Calculated properties

When the reaction 1/2 Cl2(g) → Cl(surface) on In0.5Ga0.5As(110) slab, initially bare, with Cl surface coverage of 11.0 atoms per square nanometre (1.46 nm² cell) is calculated with r²SCAN+rVV10 (remark: this method missed its lab check on metals; a rebuilt layer, which a real surface needn't reach; the alloy is an ordered stand-in), the average ΔE of reaction over the coverage range from zero to the present coverage is -1.72 eV and the avg. reaction energy, initial coverage 8.2 nm⁻², final coverage as stated is -1.39 eV.